At the LAK on r²SCAN+rVV10 geometries level, 2H-MoSe₂ (P63/mmc) with a substitutional F_Se density of 3.2×10²⁰ cm⁻³ (1% of the Se sublattice) (no SOC, bulk layered, periodic neutral dopants at the undoped r2SCAN+rVV10 lattice constants, m site) (remark: not checked against measurements; another form is close in energy, and other methods may prefer it) shows an energy of the conduction valley at 0.25 of the way from K to H relative to the band edge (undoped host) of 0.172 eV, a change on doping in the energy of the conduction valley at 0.25 of the way from K to H relative to the band edge of -0.025 eV, a depth of the valence valley at K below the valence band edge (undoped host) of 0.313 eV and a change on doping in the depth of the valence valley at K below the valence band edge of 0.002 eV.
At the ωB97M-V/SMD//B3LYP-D4 level, the second intermediate in Ge–O bond cleavage of Ge(OGeH₃)₂(OH)-OGeH₃ (GeO₂ cluster model) by HF in water (3 further explicit waters, etchant at 1 mol/L, associative path; at this point: adduct) shows a Ge-O Wiberg bond order (bond to the leaving group) of 0.76, an intrinsic atomic orbital charge on the central Ge of 1.75 e, an intrinsic atomic orbital charge on the leaving O of -0.93 e and a Ge-F Wiberg bond order (new bond) of 0.47.